Calculated properties

EtOH adsorbed on β-Si3N4(0001) with 6.0 OH and 6.0 NH per nm², coverage 0.67 per nm², intact | RPA@PBEsol//r2SCAN+rVV10 (remark: not checked against measurements; the surface is metastable, as it has a lower form) | E$_{ad}$ (negative values indicate attraction to the surface): -0.63 eV
N(CH$_{3}$)$_{3}$ on Ir(111) | RPBE//rev-vdW-DF2 (remark: the same calculation in rev-vdW-DF2 missed its lab check) | adsorption energy, with more negative values meaning stronger binding: -0.16 eV | E$_{form}$ (ref. CH$_{4}$(g), NH$_{3}$(g), H$_{2}$(g)): 3.01 eV
pyridine adsorbed on amorphous HfO2 with 6.7 F per nm², adsorbed without dissociation, 0.84/nm² | RPBE-D3//r2SCAN+rVV10 (remark: not checked against measurements; one small patch, and a learned potential made the glass; the surface is metastable, as it has a lower form) | E$_{ad}$ (negative values indicate attraction to the surface): -1.50 eV
SiCl4 adsorbed on amorphous SiO2 with 2.1 OSiMe3 and 2.1 OH per nm², coverage 0.69 per nm², intact | ωB97M-V//r2SCAN+rVV10 (remark: not checked against measurements; one small patch, and a learned potential made the glass) | E$_{ad}$ (negative values indicate attraction to the surface): -0.52 eV
H$_{2}$O adsorbed on the Ru(10$\bar{1}$5) surface with 1.8 preadsorbed acetylacetonate ligands per nm², 1.69 nm² cell, acac: acetylacetonate | r2SCAN+rVV10//rev-vdW-DF2 (remark: the same calculation in rev-vdW-DF2 missed its lab check on clean surfaces) | adsorption energy, with more negative values meaning stronger binding: -1.35 eV
C$_{2}$H$_{4}$ adsorbed on Si(100)-(2×1) with one NH$_{2}$ and one H per dimer, all NH$_{2}$ on the same side of the row, adsorbed without dissociation, 0.85/nm² | r2SCAN+rVV10 (remark: not checked against measurements; at best metastable, as a reacted form is lower in r2SCAN+rVV10) | E$_{ad}$ (negative values indicate attraction to the surface): -0.21 eV
trimethylindium adsorbed on clean AlN(10$\bar{1}$0), adsorbed without dissociation, 1.08/nm² | r2SCAN+rVV10 (remark: not checked against measurements; partly dissociated, with a bond stretched by over 18%; at best metastable, as a reacted form is lower in r2SCAN+rVV10) | E$_{ad}$ (negative values indicate attraction to the surface): -2.60 eV
atomic Cl adsorbed on amorphous Si2N2O with 1.7 NH2, 3.4 OH and 3.4 NH per nm², θ = 0.85 nm⁻² | ωB97M-V//r2SCAN+rVV10 (remark: not checked against measurements; one small patch, and a learned potential made the glass; the surface is metastable, as it has a lower form) | E$_{ad}$ (negative values indicate attraction to the surface): -0.92 eV | adsorption energy referenced to half a gas-phase Cl$_{2}$ molecule: 0.34 eV
1,4-di-tert-butyl-1,4-diazabutadiene adsorbed on bare Cu(111), coverage 0.67 per nm², intact | r2SCAN+rVV10 (remark: this method missed its lab check) | E$_{ad}$ (negative values indicate attraction to the surface): -1.69 eV
Hf(NEt2)4 adsorbed on hydroxylated α-Al2O3(0001), with 15.3 bridging OH per nm², adsorbed without dissociation, 0.73/nm² | r2SCAN+rVV10 (remark: not checked against measurements) | E$_{ad}$ (negative values indicate attraction to the surface): -1.26 eV
TiCl$_{4}$ on rutile TiO$_{2}$(110) with a chlorinated surface of 2.6 terminal and 2.6 bridging Cl per nm², adsorbed without dissociation, 0.87/nm² | rev-vdW-DF2//r2SCAN+rVV10 (remark: not checked against measurements; depends on the slab's thickness) | E$_{ad}$ (negative values indicate attraction to the surface): -0.46 eV
Ru(EtCp)2 adsorbed on 4H-SiC(0001), with one OH on each top Si atom, adsorbed without dissociation, 1.02/nm² | RPBE-D3//r2SCAN+rVV10 (remark: not checked against measurements; an idealized termination) | E$_{ad}$ (negative values indicate attraction to the surface): -0.73 eV
adsorbed Co(CO)$_{3}$(NO) on the clean (001) surface of C54-TiSi$_{2}$, adsorbed without dissociation, 0.64/nm² | r2SCAN+rVV10 (remark: not checked against measurements; partly dissociated, with a bond stretched by over 18%; the thin slab distorts; the surface is metastable, as it has a lower form; at best metastable, as a reacted form is lower in r2SCAN+rVV10) | E$_{ad}$ (negative values indicate attraction to the surface): -4.30 eV
MoO$_{2}$Cl$_{2}$ adsorbed on H-terminated Ge(100)-(2×1) with one H per dimer atom, adsorbed without dissociation, 0.78/nm² | rev-vdW-DF2//r2SCAN+rVV10 (remark: not checked against measurements; at best metastable, as a reacted form is lower in r2SCAN+rVV10) | E$_{ad}$ (negative values indicate attraction to the surface): -0.39 eV
BuNH2 adsorbed on bare RuO2(110), adsorbed without dissociation, 0.85/nm² | r2SCAN+rVV10 (remark: this method missed its lab check; the slab's magnetism is unchecked; the slab's magnetism is probably much exaggerated) | E$_{ad}$ (negative values indicate attraction to the surface): -2.64 eV
AsH$_{3}$/fluorinated β-Ga$_{2}$O$_{3}$(010) (F_t 2.9 nm⁻², F_br 8.7 nm⁻²), adsorbed without dissociation, 0.73/nm² | RPBE-D3//r2SCAN+rVV10 (remark: not checked against measurements; the surface is metastable, as it has a lower form; a bond of the surface opens) | E$_{ad}$ (negative values indicate attraction to the surface): -0.94 eV